Calculated properties

compound & system & functional & remark & IR intensity per cell with the field normal to the surface [km/mol] \\
\hline
a-SiO$_2$ terminated by OH at an areal density of 4.1 nm⁻² & band of the O-H stretch of OH bonded to Hf (the higher in wavenumber of 2 such; one mode per cell) at the reacting site before the step O-H* + O-Hf(OH)3* → (O)2Hf(OH)2* + H2O (earlier: HfCl4 binds at O-H and loses Cl as HCl, then H2O replaces the grafted group's Cl with OH, releasing HCl (three times)), A$_{cell}$ = 1.5 nm² & r2SCAN+rVV10 & not checked against measurements; one small patch, and a learned potential made the glass & 140 \\